Simulation summary

DFT (r2SCAN) gives the (0001) surface of MgZr2H6 (space group R-3m) a surface energy of 0.9 J/m².
r²SCAN+rVV10 predicts that Ac3SnI3 (space group I4132) has a calculated band gap of 0.0 eV.
G0W0@HSE06 predicts that MnBO₃ (space group C2/c) has a least direct gap within one spin by G0W0 from HSE06 of 3.00 eV, a splitting of the conduction edge between the spins by G0W0 from HSE06 of 1.93 eV, a band gap by G0W0 from HSE06 of 2.87 eV and a splitting of the valence edge between the spins by G0W0 from HSE06 of 1.46 eV.
DFT (r2SCAN) gives Na2CaO2 (space group P-3m1) a volume of 14 Å³ per atom.
DFT (r2SCAN) gives ScTi₄N₅ (space group C2/m) a volume of 10 Å³ per atom.
DFT (r2SCAN) gives the (112) surface of LiScF₄ (space group I4₁/a) a surface energy of 0.5 J/m².
DFT (r2SCAN) gives Gd₃AlO₆ (space group Cmc2₁) a shear modulus of 65 GPa and a Young's modulus of 170 GPa.
r²SCAN+U gives Na₂CrF₄ (space group P2₁/c) a density of 3.26 g/cm³ and an energy above competing phases of 68 meV/atom.
DFT (r2SCAN) predicts that Ta₂BC (space group Cmcm) has a density of 14.11 g/cm³, an energy above competing phases of 46 meV/atom, a cohesive energy of 8.17 eV/atom and a states at Fermi level of 0.32 per eV per atom.
DFT (r2SCAN) gives the (011̄5) surface of Y₄Mg₃Tl (space group R3̄m) a surface energy of 1.1 J/m².
DFT (r2SCAN) gives CoP (space group Pnma) a largest atomic moment of 0.31 μB, a magnetisation of 0.15 T, a size of the spin polarisation at Fermi level of 53 % and a lead of parallel spins over the best other order of 7 meV per magnetic atom.
diffusion Monte Carlo on cohesion (with LDA's fixed nodes, against r²SCAN) gives LiSrP (space group P6₃/mmc) a correction by diffusion Monte Carlo to the cohesive energy of -0.04 eV per atom.
the study of doping limits (r²SCAN, against HSE06's band edges) gives SrZn₂P₂ (space group P3̄m1) a p-type doping limit above the valence-band top of -0.65 eV and a n-type doping limit below the conduction-band bottom of -0.01 eV.
hybrid DFT (HSE06) gives BiInSeS₂ (space group Pnma) a calculated least direct gap of 1.97 eV and a calculated band gap with spin-orbit coupling of 1.62 eV.
DFT (r2SCAN) gives Nb₃Si₂ (space group P4/mbm) a mass that the first step takes up as H2 of 0.40 %.
DFT (r2SCAN) gives NaScTiO₄ (space group P2₁) (nonmagnetic calculation) a formation energy of -3.2 eV per atom.
r²SCAN+U+rVV10 predicts that CoH₆C₄O₆ (space group P2₁/c) has a density of 2.35 g/cm³ and an energy above competing phases of 152 meV/atom.
r²SCAN with spin-orbit coupling in second variation predicts that Mn₆FeZnN₂ (space group P4/mmm) has an orbital moment of the most magnetic atom in r2SCAN of 0.011 μB.
DFT (r2SCAN) gives the (100) surface of galena (PbS) (space group Fm-3m) an ionization potential of 4.4 eV. In experiments on PbS (Fm-3m), the ionisation energy is 5 eV (photoemission threshold).
DFT (r2SCAN) gives Pr₂SnSi₂Se₈ (space group Cc) (remark: 4f moments left out) a net magnetic moment of 0.0 μB per atom.
DFT (r2SCAN) gives the (100) surface of spinel CdCr₂S₄ (space group Fd3̄m) (remark: may be polar) a surface energy of 0.9 J/m².
PBEsol+DMFT at 600 K with a fixed double counting, paramagnetic predicts that FeB-type YNi (space group Pnma) has a paramagnet's gap by DMFT of 0.0 eV, a mass enhancement by DMFT of 1.10, an electronic heat capacity coefficient γ by DMFT, per formula unit of 4.2 mJ/(mol K²), a largest instantaneous local moment along one axis by DMFT of 0.99 μB and a paramagnet's largest lasting local moment along one axis by DMFT of 0.00 μB.
r²SCAN+rVV10 gives GeAs₂Te₄ (space group R3̄m) (nonmagnetic calculation) a volume of 28 Å³ per atom.
the RPA on formation and cohesion (on r²SCAN's orbitals) predicts that Ca₂IrIn₈ (space group P4/mmm) (remark: from fcc In) has a formation energy by the RPA of -0.319 eV per atom.